Calculated properties

compound	method	remark	valence band offset ΔE_v (positive if lower in the substrate) [eV]	conduction band offset ΔE_c (positive if lower in the substrate) [eV]
tetragonal Y2Ge2O7(100)/monoclinic Y2SiO5(10-1) interface	r²SCAN+rVV10 with HSE06 band edges	-	-0.87	-1.60
R-3m RbSmSe2(10-11) on Fm-3m BaO(100)	r²SCAN+rVV10 with HSE06 band edges	4f levels left out	-0.86	-1.58
trigonal Ge3N4(10-10)/rhombohedral MoS2(0001) interface	r²SCAN+rVV10 with HSE06 band edges	-	-0.01	2.41
orthorhombic CaCl2(100)/tetragonal BaO2(110) interface	r²SCAN+rVV10 with HSE06 band edges	-	-2.56	0.62
tetragonal Cs2HgO2(110)/orthorhombic ScAlN2(100) [wurtzite (11-20)] interface	r²SCAN+rVV10 with HSE06 band edges	-	-1.26	-2.06
rhombohedral CaSnF6(01-12)/orthorhombic Zn2SnO4(101) [spinel (111)] interface	r²SCAN+rVV10 with HSE06 band edges	-	-3.59	1.56
orthorhombic BaTiO3(100)/InSe(0001) [P-6m2] interface	r²SCAN+rVV10 with HSE06 band edges	-	-1.67	0.75
cubic CdSe(110)/tetragonal AlInAs2(100) [zincblende (110)] interface	HSE	not checked against measurements	-0.85	-0.87
Fm-3m NaI(100) on Fm-3m LiBr(100)	r²SCAN+rVV10 with HSE06 band edges	-	0.92	-0.75
Fm-3m ZrO2(110) on C2/c SnNb2O6(100)	r²SCAN+rVV10 with HSE06 band edges	-	-1.14	1.38
cubic SrZrO3(110)/tetragonal CdSiAs2(101) interface	r²SCAN+rVV10 with HSE06 band edges	-	-2.41	0.99
tetragonal ZnSnP2(110)/tetragonal ZnGeAs2(110) interface	r²SCAN+rVV10	not checked against measurements	-0.36	0.34